Computed values

Crystal	System	Functional	Remark	Bare-surface work function Φ0 [eV]
adsorbate-free Cu(111) surface	ordered monolayer of the thiol C12H26S (R-SH → RS* + ½ H2, R = dodecyl), surface density 3.64 molecules per nm², 1 in each cell	rev-vdW-DF2	not checked against measurements	5.07
adsorbate-free Ir(111) surface	ordered monolayer of the thiol C12H26S (R-SH → RS* + ½ H2, R = dodecyl), surface density 4.49 molecules per nm², 2 in each cell	rev-vdW-DF2	not checked against measurements	5.78
bare W(110)	ordered monolayer of the phosphonic acid C6H7O3P (R-PO(OH)2 → RPO3* + H2, R = phenyl), 4.04 molecules per nm², 2 per cell	optB88-vdW on rev-vdW-DF2 geometries	not checked against measurements; noisy by about 0.05 eV	5.07
adsorbate-free Au(111) surface	ordered monolayer of the thiol C10H5F17S (R-SH → RS* + ½ H2, R = 1H,1H,2H,2H-perfluorodecyl), surface density 3.43 molecules per nm², 1 in each cell	BEEF-vdW on rev-vdW-DF2 geometries	not checked against measurements; without the herringbone reconstruction	5.37
adsorbate-free Ru(0001) surface	ordered monolayer of the phosphonic acid C4H11O3P (R-PO(OH)2 → RPO3H* + ½ H2, R = butyl), surface density 3.97 molecules per nm², 1 in each cell	optB88-vdW on rev-vdW-DF2 geometries	not checked against measurements; noisy by about 0.05 eV	5.32
adsorbate-free Pt(111) surface	ordered monolayer of the thiol C6H6S (R-SH → RS* + ½ H2, R = phenyl), surface density 5 molecules per nm², 2 in each cell	optB88-vdW on rev-vdW-DF2 geometries	not checked against measurements; noisy by about 0.05 eV	5.98
adsorbate-free Mo(110) surface	ordered monolayer of the carboxylic acid C13H26O2 (R-COOH → RCOO* + ½ H2, R = dodecyl), surface density 4.77 molecules per nm², 1 in each cell	r²SCAN+rVV10 on rev-vdW-DF2 geometries	not checked against measurements	4.76
adsorbate-free Co(0001) surface	ordered monolayer of the carboxylic acid C9H18O2 (R-COOH → RCOO* + ½ H2, R = octyl), surface density 4.76 molecules per nm², 1 in each cell	optB88-vdW on rev-vdW-DF2 geometries	not checked against measurements; noisy by about 0.05 eV	5.23
adsorbate-free TiN(100)	ordered monolayer of the alkyne C10H18 (R-C≡CH → RCC* + ½ H2, R = octyl), surface density 3.2 molecules per nm², 2 in each cell	optB88-vdW on rev-vdW-DF2 geometries	not checked against measurements; noisy by about 0.05 eV	3.19
bare Ta(110)	ordered monolayer of the carboxylic acid C9H18O2 (R-COOH → RCOO* + ½ H2, R = octyl), 3.72 molecules per nm², 2 per cell	optB88-vdW on rev-vdW-DF2 geometries	not checked against measurements; noisy by about 0.05 eV	4.99
adsorbate-free Ag(111) surface	ordered monolayer of the phosphonic acid C4H11O3P (R-PO(OH)2 → RPO3H* + ½ H2, R = butyl), surface density 3.47 molecules per nm², 1 in each cell	optB88-vdW on rev-vdW-DF2 geometries	not checked against measurements; noisy by about 0.05 eV	4.82